Simulation summary

A15 Mo3Ge [Pm-3n], Sn substituting for Ge, 1 in 8 by DFT (PBE) -> density of states within about 0.4 eV of the Fermi level 0.533 states/eV per atom
fluorite-type CoSi2, Al substitutional on Si (Al_Si), 1 in every 16 substituted by DFT (PBEsol) -> density of states within about 0.4 eV of the Fermi level 0.392 states/eV per atom
LaY3Se4 [No. 221], Lu substitutional on La (Lu_La), 1 in every 4 substituted by DFT (PBEsol) -> density of states within about 0.4 eV of the Fermi level 0.497 states/eV per atom
HfWO5 [No. 6], N substitutional on O (N_O) (site 4 of 5), dopant: N, 10% by optB88-vdW (remark: doubtful) -> density of states within about 0.4 eV of the Fermi level 0.203 states/eV per atom
Ga3PAsSb [P3m1] by DFT (PBE) -> density of states within about 0.4 eV of the Fermi level 0.038 states/eV per atom
GeSi2C2Sn [No. 156], neutral missing Sn atom (V_Sn), calculated in a cell of 24 atoms by DFT (LDA) -> density of states within about 0.4 eV of the Fermi level 0.249 states/eV per atom
V4AlC3 MAX phase, B substitutional on C (B_C) (site 2 of 2), dopant: B, 16.7% by DFT (PBEsol) -> density of states within about 0.4 eV of the Fermi level 0.414 states/eV per atom
Co2ZrSi2 [No. 139], Hf substitutional on Zr (Hf_Zr), 1 in every 5 substituted by BLYP -> density of states within about 0.4 eV of the Fermi level 0.557 states/eV per atom
Sr2RuNbO6 [No. 87], neutral missing Sr atom (V_Sr), calculated in a cell of 30 atoms by DFT (PBE) (remark: doubtful) -> density of states within about 0.4 eV of the Fermi level 0.302 states/eV per atom, spin polarisation near the Fermi level -58.15 %, net spin moment of the cell 4.999 μB
Hf2CuAl3 [No. 166], Pb substitutional on Al (Pb_Al), 1 in every 12 substituted by DFT (PBE) -> density of states within about 0.4 eV of the Fermi level 0.635 states/eV per atom
MnP-type PdGe [Pnma] by DFT (PBEsol) -> density of states within about 0.4 eV of the Fermi level 0.281 states/eV per atom
Co2NiSi6 [No. 164], neutral Co-on-Ni antisite (Co_Ni), calculated in a cell of 36 atoms by DFT (PBE) -> density of states within about 0.4 eV of the Fermi level 0.280 states/eV per atom
Pt3Se4S2 [No. 146], neutral missing S atom (V_S) (site 2 of 2), calculated in a cell of 36 atoms by DFT (PBE) -> density of states within about 0.4 eV of the Fermi level 0.241 states/eV per atom
FeNi5O6 [C2/m] by DFT (PBE) (remark: not the ground state; doubtful) -> density of states within about 0.4 eV of the Fermi level 0.594 states/eV per atom, spin polarisation near the Fermi level -47.17 %
ordered W0.75Mo0.25Si2 [No. 65] by DFT (LDA) -> density of states within about 0.4 eV of the Fermi level 0.132 states/eV per atom
spinel-type Fe2AlO4, Pb substitutional on Al (Pb_Al), 1 in every 4 substituted by DFT (PBEsol) -> density of states within about 0.4 eV of the Fermi level 0.552 states/eV per atom, spin polarisation near the Fermi level -54.78 %, net spin moment of the cell 35.09 μB, largest spin moment on one atom 3.784 μB
LaAu2Si2 [No. 139], Sb substitutional on Si (Sb_Si), -1% (001) epitaxial strain, dopant fraction 1/10 by DFT (r2SCAN) -> density of states within about 0.4 eV of the Fermi level 0.225 states/eV per atom
Cr [No. 229] by vdW-DF-cx (remark: doubtful) -> density of states within about 0.4 eV of the Fermi level 0.701 states/eV per atom
Fe2Ni3 [Immm] by DFT (PBEsol) -> density of states within about 0.4 eV of the Fermi level 0.906 states/eV per atom, spin polarisation near the Fermi level -55.11 %, largest spin moment on one atom 2.666 μB
Li2In2TaNb3N8 [No. 21] by DFT (PBEsol) (remark: doubtful: the average over energy may be far from the value at the Fermi level itself, and can even change the other way) -> density of states within about 0.4 eV of the Fermi level 0.271 states/eV per atom
Si5C [No. 119], Ge substitutional on Si (Ge_Si) (site 2 of 3), 1 in every 45 substituted by DFT (r2SCAN) -> density of states within about 0.4 eV of the Fermi level 0.058 states/eV per atom
marcasite-type CuSe2, neutral H interstitial (H_i), calculated in a cell of 24 atoms by DFT (PBEsol) -> density of states within about 0.4 eV of the Fermi level 0.413 states/eV per atom
FeSe [No. 129] by LAK (remark: doubtful) -> density of states within about 0.4 eV of the Fermi level 0.728 states/eV per atom
NbC [P63/mmc] by DFT (PBE) -> density of states within about 0.4 eV of the Fermi level 0.487 states/eV per atom